{"compound": "Os5ZnAl7 intermetallic", "space_group": "#107", "method": "DFT-r2SCAN", "current spin polarisation (positive for majority spin) [%]": 0.00, "minimum plasma energy ħω_p over all directions [eV]": 1.10, "largest principal plasma frequency [eV]": 4.96, "ρλ figure of merit [10⁻¹⁶ Ω m²]": 17.7, "ρλ along the best axis [10⁻¹⁶ Ω m²]": 12.2, "ρ0λ along the worst transport axis [10⁻¹⁶ Ω m²]": 160.3}
{"compound": "TiVAl2", "space_group": "I4/mmm", "method": "DFT-r2SCAN", "current spin polarisation (positive for majority spin) [%]": 6, "minimum plasma energy ħω_p over all directions [eV]": 3.71, "largest principal plasma frequency [eV]": 3.84, "ρλ figure of merit [10⁻¹⁶ Ω m²]": 16.0, "ρλ along the best axis [10⁻¹⁶ Ω m²]": 15.5, "ρ0λ along the worst transport axis [10⁻¹⁶ Ω m²]": 16.3}
{"compound": "Fe2Co intermetallic", "space_group": "#139", "method": "DFT-r2SCAN", "current spin polarisation (positive for majority spin) [%]": 71, "minimum plasma energy ħω_p over all directions [eV]": 6.66, "largest principal plasma frequency [eV]": 6.80, "ρλ figure of merit [10⁻¹⁶ Ω m²]": 10.3, "ρλ along the best axis [10⁻¹⁶ Ω m²]": 9.8, "ρ0λ along the worst transport axis [10⁻¹⁶ Ω m²]": 11.4}
{"compound": "Ta2Co3Be intermetallic", "space_group": "#194", "method": "DFT-r2SCAN", "current spin polarisation (positive for majority spin) [%]": 0.00, "minimum plasma energy ħω_p over all directions [eV]": 2.46, "largest principal plasma frequency [eV]": 2.82, "ρλ figure of merit [10⁻¹⁶ Ω m²]": 15.1, "ρλ along the best axis [10⁻¹⁶ Ω m²]": 13.0, "ρ0λ along the worst transport axis [10⁻¹⁶ Ω m²]": 16.4}
{"compound": "La2Ir3Al9", "space_group": "Cmcm", "method": "DFT-r2SCAN", "current spin polarisation (positive for majority spin) [%]": 0.00, "minimum plasma energy ħω_p over all directions [eV]": 2.13, "largest principal plasma frequency [eV]": 3.46, "ρλ figure of merit [10⁻¹⁶ Ω m²]": 24.3, "ρλ along the best axis [10⁻¹⁶ Ω m²]": 18.4, "ρ0λ along the worst transport axis [10⁻¹⁶ Ω m²]": 45.5}
{"compound": "VRu3Ir3 intermetallic", "space_group": "#176", "method": "DFT-r2SCAN", "current spin polarisation (positive for majority spin) [%]": 0.00, "minimum plasma energy ħω_p over all directions [eV]": 4.22, "largest principal plasma frequency [eV]": 4.38, "ρλ figure of merit [10⁻¹⁶ Ω m²]": 12.8, "ρλ along the best axis [10⁻¹⁶ Ω m²]": 12.3, "ρ0λ along the worst transport axis [10⁻¹⁶ Ω m²]": 14.1}
{"compound": "WOs5Al7 intermetallic", "space_group": "#107", "method": "DFT-r2SCAN", "current spin polarisation (positive for majority spin) [%]": 0.00, "minimum plasma energy ħω_p over all directions [eV]": 0.26, "largest principal plasma frequency [eV]": 4.51, "ρλ figure of merit [10⁻¹⁶ Ω m²]": 22.6, "ρλ along the best axis [10⁻¹⁶ Ω m²]": 15.1, "root-mean-square Fermi speed ⟨v_F²⟩^(1/2) [10⁵ m/s]": 5.94}
{"compound": "Ta4Co8Ga3Al intermetallic", "space_group": "#139", "method": "DFT-r2SCAN", "current spin polarisation (positive for majority spin) [%]": 100, "minimum plasma energy ħω_p over all directions [eV]": 2.99, "largest principal plasma frequency [eV]": 3.05, "ρλ figure of merit [10⁻¹⁶ Ω m²]": 27.2, "ρλ along the best axis [10⁻¹⁶ Ω m²]": 26.7, "ρ0λ along the worst transport axis [10⁻¹⁶ Ω m²]": 28.1}
{"compound": "Heusler Co2MnTi", "space_group": "#225", "method": "DFT-r2SCAN", "current spin polarisation (positive for majority spin) [%]": 94, "minimum plasma energy ħω_p over all directions [eV]": 3.72, "largest principal plasma frequency [eV]": 3.72, "ρλ figure of merit [10⁻¹⁶ Ω m²]": 16.4, "ρλ along the best axis [10⁻¹⁶ Ω m²]": 16.4, "ρ0λ along the worst transport axis [10⁻¹⁶ Ω m²]": 16.4}
{"compound": "RhAl intermetallic", "space_group": "#198", "method": "DFT-r2SCAN", "current spin polarisation (positive for majority spin) [%]": 0.00, "minimum plasma energy ħω_p over all directions [eV]": 1.36, "largest principal plasma frequency [eV]": 1.36, "ρλ figure of merit [10⁻¹⁶ Ω m²]": 96.5, "ρλ along the best axis [10⁻¹⁶ Ω m²]": 96.5, "ρ0λ along the worst transport axis [10⁻¹⁶ Ω m²]": 96.5}
{"compound": "LaRh2Al3", "space_group": "Cmcm", "method": "DFT-r2SCAN", "current spin polarisation (positive for majority spin) [%]": 0.00, "minimum plasma energy ħω_p over all directions [eV]": 3.59, "largest principal plasma frequency [eV]": 3.99, "ρλ figure of merit [10⁻¹⁶ Ω m²]": 17.3, "ρλ along the best axis [10⁻¹⁶ Ω m²]": 15.6, "ρ0λ along the worst transport axis [10⁻¹⁶ Ω m²]": 19.8}
{"compound": "τ-AlMn", "method": "DFT-r2SCAN", "current spin polarisation (positive for majority spin) [%]": 0.00, "minimum plasma energy ħω_p over all directions [eV]": 3.32, "largest principal plasma frequency [eV]": 5.44, "ρλ figure of merit [10⁻¹⁶ Ω m²]": 15.2, "ρλ along the best axis [10⁻¹⁶ Ω m²]": 9.4, "ρ0λ along the worst transport axis [10⁻¹⁶ Ω m²]": 22.2}